## hafnium zirconium oxide HfZrO4 (#7), (Mg_Hf + Y_Zr) complex, polar orthorhombic phase, Hf and Zr in alternate (001) planes, charge -1, atom: Y with 8 O at 2.21 to 3.04 Å, part of the defect
HSE06 ΔSCF on r2SCAN geometries results
remark: such values missed their lab check, which had only other elements
ΔEB(Y 3d) relative to Y_Hf (q = -1): 0.43 eV